DFT results

When the γ-WO₃ (101̄) surface is calculated with r²SCAN+rVV10, the γ_surf is 0.79 J/m².